Formula, Space group, Case, Theory, Remark, Result, measured
Ag2AlF5, -, "thin (010)-oriented layer, approximately 14 Å thick, indexed in the ordered unit cell, with H on the outermost F sites", DFT-PBEsol, -, EA 4.77 eV, -
GaGe2Pd8, Immm, "Cd_Pd (next to 2 Ga, 2 Ge and 7 Pd), x_Cd = 12.5%", DFT-PBEsol, -, density of electronic states g(E) within roughly 0.4 eV on either side of the Fermi level 0.302 states/eV per atom, -
Heusler Pd2ScSn, -, "Ti_Sc, 1/8 substitution", TM, -, density of electronic states g(E) within roughly 0.4 eV on either side of the Fermi level 0.477 states/eV per atom, -
Ni2PdSn4, R-3m, "(10-11) slab, 10.6 Å slab", GAM, doubtful: it includes the strain energy of another functional's geometry, surface energy 0.62 J/m2, -
Ti3Te2, I4/mmm, -, vdW-DF2, -, V/N 25.0 Å^3/atom, -
AgCu3, P4/mmm, "(110) slab, 3.8 Å slab", DFT-HSE06, -, work function 4.48 eV, -
BaInAs, Pnma, -, DFT-r2SCAN, -, theoretical density 5.618 g/cm³; mean nearest-neighbor separation 2.894 Å; lattice parameter along the a axis 7.933 Å; cell length b 5.075 Å; c-axis length 9.606 Å; average distance d_avg from As to the 2 nearest atoms 2.766 Å, -
ZrCo2Ni4, -, "(101) film, about 11 Å thick (on the ordered crystal's own axes), with Pt for the outermost Ni", DFT-HSE06, doubtful, work function 4.84 eV, -
AgCu3Ni8Sn4, P4/mmm, "Sb_Sn (next to 4 Ag, 2 Cu and 8 Ni), 1/8 substitution", optB86b-vdW, -, density of electronic states g(E) within roughly 0.4 eV on either side of the Fermi level 0.550 states/eV per atom, -
ordered Ga0.8Al0.2As, I-4, "(100) slab, 18.0 Å slab", DFT-HSE06, -, calculated electronic band gap 1.35 eV, "Ga0.8Al0.2As (alloy, F-43m): band gap = 1.7 eV (film, host layers of quantum well solar cell)"
A15 Nb3Pt, -, -, r²SCAN+SOC, -, density of electronic states g(E) within roughly 0.4 eV on either side of the Fermi level 1.049 states/eV per atom, -
ordered Cs0.25K0.75AgF3, P422, -, DFT-PBEsol, -, theoretical density 4.638 g/cm³; mean nearest-neighbor separation 2.324 Å; lattice parameter along the a axis 6.145 Å; c-axis length 8.627 Å; average distance d_avg from Cs to the 12 nearest atoms 3.110 Å; average distance d_avg from K to the 12 nearest atoms 3.050 Å, -
baddeleyite-type NOTa, -, "(100) slab, 14.7 Å slab", WC, -, E_vac − E_VBM 6.61 eV, -
ordered AlP0.5As0.5, R-3m, -, PET-OMAD-S (machine-learned potential), -, incompressibility 94 GPa, -
VTeSe4, C2/m, "sheet, 4 layers", DFT (LDA), -, work function 5.59 eV, -
Fe3Mn3Ni4, P4/mmm, "(110) slab, 5.2 Å slab", DFT-PBEsol, -, surface energy 2.88 J/m2, -
MgNi2Si2, I4/mmm, "(100) surface, 5.7 Å film", HSE12s, doubtful: it includes the strain energy of another functional's geometry, surface energy 1.39 J/m2, -
HfMgO3, R-3, "(10-11) slab, 4.4 Å slab", HSEsol, -, EA 1.24 eV, -
Hf3Ti3C2N4, P4mm, "O substituting for N (site 3 of 4), 1 in 16", SevenNet-0 (machine-learned potential), -, substitutional energy -1.24 eV, -
Fe2Ir9Rh, P4/mmm, "neutral Ir-on-Fe antisite, 48-atom cell", DFT-r2SCAN, -, average outward displacement of the defect's nearest neighbors 0.010 Å; maximum host-atom displacement Δr_max 0.027 Å, -
Ge5Y3, P-62c, "Ca_Y, 1/12 substitution", optB88-vdW, doubtful: it includes the strain energy of another functional's geometry, substitutional energy 0.64 eV, -
Sc3AgIn2, P-3m1, -, PET-OMat-S (machine-learned potential), -, frequency of the lowest Γ-point optical mode (negative values denote imaginary frequencies) 41.46 cm^-1, -
Bi2In2Sn, C2/m, -, DFT-PBEsol, -, "lattice parameter along the a axis 9.441 Å; cell length b 5.536 Å; c-axis length 11.43 Å; ∠(a, c) of the conventional cell 108.9 degrees", -
CuHfNi2, I4/mmm, -, PET-OMat-S (machine-learned potential), -, elastic stiffness constant C44 91.36 GPa; Hill-averaged Poisson ratio 0.326; vL (polycrystal) 4.721 km/s; polycrystalline transverse sound velocity 2.399 km/s; Debye temperature from elastic wave velocities 337.9 K, -